Compound  Space group  System  Method  Result
Pt3In2  P63/mmc  Cu substituting for Pt, 1 in 24  r2SCAN  lattice parameter a 5.607 Å; c-axis length 13.81 Å; avg. dopant–NN distance (11 neighbors) 2.812 Å; ΔV/V (per-atom volumes) -0.411 %
NiCu6Al  P4/mmm  Ag substituting for Cu (next to 2 Al, 8 Cu and 2 Ni), 1 in 24  r2SCAN  lattice parameter a 3.635 Å; c-axis length 7.118 Å; avg. dopant–NN distance (12 neighbors) 2.609 Å; ΔV/V (per-atom volumes) 1.671 %
PtAl5  I4/mcm  gold substituting for platinum, 1 of 4 replaced  r2SCAN  lattice parameter a 6.361 Å; c-axis length 10.04 Å; avg. dopant–NN distance (10 neighbors) 2.676 Å; ΔV/V (per-atom volumes) 0.998 %
SnSSe  P3m1  phosphorus substituting for selenium (site 4 of 4), 8.33% P substitution  r²SCAN+D3(BJ)  lattice parameter a 3.726 Å; c-axis length 24.48 Å; avg. dopant–NN distance (3 neighbors) 2.606 Å; ΔV/V (per-atom volumes) -0.529 %
NbTi2C3  P-3m1  -  r2SCAN  lattice parameter a 3.103 Å; c-axis length 7.572 Å
In4Ga4SSe7  P1  -  r²SCAN+D3(BJ)  lattice parameter a 3.866 Å; lattice constant b 6.712 Å; c-axis length 16.88 Å
Pd2AgSn  P4/mmm  platinum substituting for palladium (next to 8 Pd and 4 Sn), 1 of 16 replaced  r2SCAN  lattice parameter a 3.998 Å; c-axis length 8.453 Å; avg. dopant–NN distance (12 neighbors) 2.840 Å; ΔV/V (per-atom volumes) 0.062 %
Rb2MnF5  P4/mmm  germanium substituting for manganese, 1 of 4 replaced  PBEsol  lattice parameter a 6.107 Å; c-axis length 4.097 Å; avg. dopant–NN distance (6 neighbors) 1.818 Å; ΔV/V (per-atom volumes) 2.118 %
Ir2CoZn  Cm  Al substituting for Zn, 1 in 9  PBEsol  lattice parameter a 4.671 Å; lattice constant b 2.698 Å; c-axis length 8.469 Å; avg. dopant–NN distance (12 neighbors) 2.673 Å; ΔV/V (per-atom volumes) 0.060 %
CaRhN  P4/mmm  -  r2SCAN  lattice parameter a 3.589 Å; c-axis length 3.746 Å
Ti2Mn4Al3  P-3m1  -  PBEsol  lattice parameter a 4.172 Å; c-axis length 7.600 Å
ferroelectric LiNbO3  -  lead substituting for niobium, 1 of 8 replaced  r2SCAN  lattice parameter a 5.158 Å; c-axis length 14.01 Å; avg. dopant–NN distance (6 neighbors) 2.145 Å; ΔV/V (per-atom volumes) 1.664 %
BaGa3Al4  P4/mmm  -  r2SCAN  lattice parameter a 4.571 Å; c-axis length 8.038 Å
HgGa2S2Se2  C2  -  r2SCAN  lattice parameter a 7.962 Å; lattice constant b 10.53 Å; c-axis length 5.654 Å; cell angle beta (conventional cell) 133.7 deg
In2Al2PAs3  Amm2  germanium substituting for arsenic (site 1 of 2), 1 of 12 replaced  r2SCAN  lattice parameter a 4.087 Å; lattice constant b 8.273 Å; c-axis length 11.78 Å; avg. dopant–NN distance (4 neighbors) 2.534 Å; ΔV/V (per-atom volumes) 0.251 %
Ti2CF2  P-3m1  -  r²SCAN+D3(BJ)  lattice parameter a 3.034 Å; c-axis length 6.924 Å; density 4.384 g cm⁻³; average nearest-neighbor distance ⟨dNN⟩ 2.107 Å; mean layer spacing 6.924 Å